Q: What does PBEsol give for scandium diffusion in bulk face-centered cubic rhodium (remark: the same calculation in r2SCAN missed its lab check)?
A: The ΔE_sub of Sc relative to the most stable Sc state there is 0.00 eV and the relative energy of the substitutional Sc–vacancy pair on Rh sites, referenced to the most stable Sc state there is 1.92 eV.